DFT (PBE) run on cubic Rb3Bi (Fm-3m), -0.75% uniaxial strain along [111] finished: strain energy = 0.175 meV per atom, uniaxial stress (tension positive) = -0.162 GPa